monoclinic Sc4CN (space group No. 10), neutral C-on-N antisite, 24-atom supercell by hybrid DFT (HSE06) → average DOS within approximately ±0.4 eV of the Fermi level 0.524 states/eV per atom